Computed values

At the r2SCAN+SOC level, the (100) surface of HfTi2C in Cmmm (4.6 Å film) shows a surface energy σ of 1.95 J/m².